DFT results

Mg2Pb5Se2Te5 (R3m, #160), +1.5% (0001) biaxial strain, out-of-plane dimension fixed by hybrid DFT (HSE06) → computed band gap 0.98 eV
Y4PbPTe2 (Imma) by HSE03 → computed band gap 0.00 eV